Calculated properties

transition-state theory with Eckart tunneling on ωB97M-V//ωB97X-D3(BJ) gives the gas-phase reaction HCl + Si(OCH3)(OSiH3)3 → CH3OH + SiCl(OSiH3)3 (second reactant: a molecular model of a methoxy group; surface modeled: silica) (remark: not checked against measurements) a log10(k_∞/k_coll) at 100 °C of -15.8, a log10(k_∞/k_coll) at 200 °C of -13.6, a log10(k_∞/k_coll) at 300 °C of -12.2 and a log10(k_∞/k_coll) at 400 °C of -11.1.
r2SCAN-D4//ωB97X-D3(BJ) gives the gas-phase dissociative electron attachment e⁻ + [Al(NMe2)3]2 → Al(NMe2)3⁻ + Al(NMe2)3 (remark: not checked against measurements) a thermochemical reaction threshold ΔE(0 K) of 2.00 eV.
PBE0-D3(BJ)//ωB97X-D3(BJ) predicts that the gas-phase ligand exchange Al(CH3CH(CH3)O)(CH3)2 + SiH2Cl2 → Al(CH3CH(CH3)O)(CH3)Cl + SiH2ClCH3 (remark: not checked against measurements) has an enthalpy of the singlet transition state relative to the separated reactants at 298 K of 55.4 kJ mol⁻¹.
HSE06 predicts that a Si dangling bond (backed by two Si and one Ge) near the interface of nitrided SiO2 on Si0.75Ge0.25(110) strained to Si (0.7 Å into the Si0.75Ge0.25 from interface 1) (remark: one site in one model; this method failed its lab check on Si and SiC) has a U_eff = E(q+1) + E(q−1) − 2E(q) at q = 0 of 0.79 eV.
r2SCAN+rVV10 predicts that a single Cu adatom on Cu(100) with a quarter monolayer of S (remark: the added element's arrangement is assumed) has a shortest distance to an S atom at the most stable adsorption site of 2.30 Å, an adatom height at the lowest-energy site, relative to the outermost atom of the clean surface of 0.28 Å, a QTAIM (Bader) charge at the minimum-energy site of 0.40 e and an absolute Hirshfeld spin moment of the adatom at its most stable site of 0.00 μ_B.
CCSD(T)//PBE0-D3(BJ) predicts that the gas-phase reaction BH2F → BHF + H (remark: not checked against measurements) has a ΔH_rxn at 298 K of 438.0 kJ mol⁻¹.
B3LYP-D4/C-PCM gives the intermediate in the aqueous cleavage of the Si-Si bond of SiH-Si under the dimer of a nine-atom cage cut from Si(100) and capped with H (a cluster model of silicon) by HF2⁻ (3 further explicit waters, etchant at 1 mol/L, direct path with no adduct; at this point: with the bond broken and a new group on the center) a silicon–silicon separation along the bond to the leaving group of 3.775 Å, a d(Si–F) of the new bond of 1.671 Å and a bond angle between the newly attached and departing groups of 171 deg.
r2SCAN molecular dynamics gives a recoiling N atom in Si3N4 (β-Si3N4 structure, off the threefold axes, bonded to 3 Si, 182-atom cell at 0 K, kicked along [-0.17 0.03 0.14 1], 56° from pointing at a bonded neighbour, on a line that passes 1.4 Å from the Si atom 1.0 Å ahead, one trajectory after a recoil of 20.6 eV) a potential energy increase ΔU with respect to the ideal lattice after 2.67 fs of 2.09 eV, a potential energy increase ΔU with respect to the ideal lattice after 4.02 fs of 3.84 eV, a potential energy increase ΔU with respect to the ideal lattice after 5.41 fs of 5.42 eV, a potential energy increase ΔU with respect to the ideal lattice after 7.64 fs of 7.30 eV, a potential energy increase ΔU with respect to the ideal lattice after 11.77 fs of 10.08 eV and a potential energy increase ΔU with respect to the ideal lattice after 17.56 fs of 11.05 eV.